[r2SCAN+rVV10] monoclinic Ti2N2IF in P21/m, No. 11: shear modulus μ = 38 GPa, elastic modulus (E) = 91 GPa
[r²SCAN] tetragonal ScThSi in P4/nmm, No. 129: shear modulus μ = 41.5 GPa, elastic modulus (E) = 107 GPa
[GGA-PBE] monoclinic NaOCN in P21/c, No. 14: shear modulus μ = 10 GPa, elastic modulus (E) = 27 GPa
[r²SCAN] CaCuBi in P63mc: shear modulus μ = 31 GPa, elastic modulus (E) = 75 GPa
[r²SCAN] LuAu2Al in Fm-3m: shear modulus μ = 6 GPa, elastic modulus (E) = 17 GPa
[r2SCAN+rVV10] β-HgO2: shear modulus μ = 13 GPa, elastic modulus (E) = 36 GPa
[r2SCAN+rVV10] Y2CF2 in P-3m1: shear modulus μ = 77 GPa, elastic modulus (E) = 194 GPa
[GGA-PBE] orthorhombic TiCrO4 in Cmmm, No. 65: shear modulus μ = 107 GPa, elastic modulus (E) = 274 GPa
[r²SCAN] trigonal BiLa2H3 in P-3m1, No. 164: shear modulus μ = 34 GPa, elastic modulus (E) = 86 GPa
[r²SCAN] monoclinic ScTl2S2Cl in P21/m, No. 11: shear modulus μ = 15 GPa, elastic modulus (E) = 38 GPa
[r²SCAN] monoclinic Zn4Ni5La3 in Cm, No. 8: shear modulus μ = 31 GPa, elastic modulus (E) = 85 GPa
[r²SCAN] orthorhombic CoLuB4 in Cmmm, No. 65: shear modulus μ = 187.5 GPa, elastic modulus (E) = 441 GPa
[r2SCAN+rVV10] CaGaSn in P3m1: shear modulus μ = 32 GPa, elastic modulus (E) = 79 GPa
[r²SCAN] tetragonal CuRuK2As2 in P-4m2, No. 115: shear modulus μ = 15 GPa, elastic modulus (E) = 39 GPa
[r²SCAN] tetragonal La2BaS4 in I-42d, No. 122: shear modulus μ = 32 GPa, elastic modulus (E) = 81 GPa
[r²SCAN] hexagonal PbPdSr in P-62m, No. 189: shear modulus μ = 25.8 GPa, elastic modulus (E) = 67.1 GPa
[GGA-PBE] orthorhombic PdMgSr in Pnma, No. 62: shear modulus μ = 20 GPa, elastic modulus (E) = 52 GPa
[r²SCAN] orthorhombic Be3Ti4Si3 in Amm2, No. 38: shear modulus μ = 97 GPa, elastic modulus (E) = 237 GPa
[r2SCAN+rVV10] rhombohedral ScSiTe3 in R-3, No. 148: shear modulus μ = 17 GPa, elastic modulus (E) = 43 GPa
[r²SCAN] NbNi2Be3 in P6/mmm: shear modulus μ = 119 GPa, elastic modulus (E) = 294 GPa
[r2SCAN+U] triclinic CoLuF6 in P-1, No. 2: shear modulus μ = 23.9 GPa, elastic modulus (E) = 46 GPa
[r²SCAN] orthorhombic IrGdSi in Pnma, No. 62: shear modulus μ = 67.1 GPa, elastic modulus (E) = 174 GPa
[GGA-PBE] rhombohedral Ti3B2N2 in R-3m, No. 166: shear modulus μ = 212.5 GPa, elastic modulus (E) = 503 GPa
[r²SCAN] CsLi3S2 in C2/m: shear modulus μ = 15.3 GPa, elastic modulus (E) = 38 GPa